DFT results

[r2SCAN] LaHg2Ga3 (Cmcm), (150) surface: work function = 3.97 eV